DFT results

am-InGaZnO<sub>4</sub>, In atom (bonded to 5 O; 3.85 Å from the defect) at interstitial H (charge +1; as a hydroxyl; nearest metals Ga at 2.3 Å, In at 2.7 Å, In at 2.8 Å, Ga at 2.8 Å and In at 3.0 Å); DFT-r2SCAN (remark: such values missed their lab check, which had only other elements; a learned potential made the glass); C_Q (e²qQ/h) of ¹¹⁵In: 334 MHz; η (EFG): 0.57
amorphous In2O3, In atom (bonded to 5 O at 2.07 to 2.32 Å) (the higher in coupling of 2 such), defect-free, quenched sample 2; r2SCAN with semicore states (remark: such values missed their lab check, which had only other elements; a learned potential made the glass; the sign means little, as η is near 1); C_Q (e²qQ/h) of ¹¹⁵In: 216 MHz
a-InGaZnO (In:Ga:Zn = 5:1:3), In atom (bonded to 6 O; 2.68 Å from the defect) at interstitial H (charge +1; as a hydroxyl; nearest metals In at 2.5 Å, In at 2.7 Å, Zn at 2.8 Å, In at 2.9 Å and In at 3.0 Å); HSE06 on r2SCAN geometries (remark: such values missed their lab check, which had only other elements; a learned potential made the glass); C_Q (e²qQ/h) of ¹¹⁵In: 156 MHz
a-InGaZnO (In:Ga:Zn = 4:2:3), In atom (bonded to 4 O at 1.99 to 2.12 Å), defect-free, melt-quenched sample 3; r2SCAN with semicore states (remark: such values missed their lab check, which had only other elements; a learned potential made the glass); C_Q (e²qQ/h) of ¹¹⁵In: -305 MHz
amorphous In-Ga-Zn oxide (In:Ga:Zn = 10:1:1), In atom (bonded to 6 O; 2.60 Å from the defect) at interstitial H (charge -1; as a hydroxyl; nearest metals In at 2.6 Å, In at 2.6 Å, In at 2.6 Å, In at 2.7 Å and In at 3.4 Å); LAK on r2SCAN geometries (remark: such values missed their lab check, which had only other elements; a learned potential made the glass; it may ionize in a larger cell; metals trap two of the electrons, and in HSE06 such forms are almost never as stable as charge +1); C_Q (e²qQ/h) of ¹¹⁵In: 112 MHz
a-InGaZnO (In:Ga:Zn = 4:1:1), In atom (bonded to 5 O; 3.60 Å from the defect) at interstitial H (charge -1; as H on metal; nearest metals In at 1.8 Å, In at 2.5 Å, In at 2.9 Å, Zn at 3.3 Å and Zn at 3.5 Å); HSE06 on r2SCAN geometries (remark: such values missed their lab check, which had only other elements; a learned potential made the glass; usually not the lowest form at this charge; includes a lasting rearrangement of the glass); C_Q (e²qQ/h) of ¹¹⁵In: -296 MHz
a-InGaZnO (In:Ga:Zn = 3:1:2), In atom (bonded to 4 O; to 5 O without the defect; 3.44 Å from the defect) at interstitial H (charge +1; as a hydroxyl; nearest metals Zn at 2.2 Å, Ga at 2.5 Å, Ga at 2.8 Å, Zn at 2.8 Å and In at 3.0 Å); HSE06 on r2SCAN geometries (remark: such values missed their lab check, which had only other elements; a learned potential made the glass); C_Q (e²qQ/h) of ¹¹⁵In: 113 MHz
a-InGaZnO (In:Ga:Zn = 2:2:1), In atom (bonded to 6 O at 2.12 to 2.45 Å), defect-free, melt-quenched sample 3; r2SCAN with semicore states (remark: such values missed their lab check, which had only other elements; a learned potential made the glass); C_Q (e²qQ/h) of ¹¹⁵In: 253 MHz
amorphous In-Ga oxide (In:Ga = 3:1), In atom (bonded to 6 O; 3.79 Å from the defect) at interstitial H (charge +1; as a hydroxyl; nearest metals In at 2.4 Å, Ga at 2.7 Å, In at 2.7 Å, In at 2.8 Å and In at 2.9 Å); HSE06 on r2SCAN geometries (remark: such values missed their lab check, which had only other elements; a learned potential made the glass); C_Q (e²qQ/h) of ¹¹⁵In: 159 MHz
amorphous InZnO_x (In/Zn = 2/1), In atom (bonded to 4 O; to 5 O without the defect; 2.64 Å from the defect) at an O vacancy holding one H (charge +1; as H on metal; the missing O was bonded to 3 In and 1 Zn; nearest metals Zn at 1.8 Å, In at 2.1 Å, In at 2.3 Å, In at 2.6 Å and In at 3.4 Å); LAK on r2SCAN geometries (remark: such values missed their lab check, which had only other elements; a learned potential made the glass); C_Q (e²qQ/h) of ¹¹⁵In: 357 MHz
a-InGaZnO (In:Ga:Zn = 2:1:1), In atom (bonded to 5 O at 2.08 to 2.24 Å), defect-free, melt-quenched sample 4; LAK on r2SCAN geometries (remark: such values missed their lab check, which had only other elements; a learned potential made the glass); C_Q (e²qQ/h) of ¹¹⁵In: 351 MHz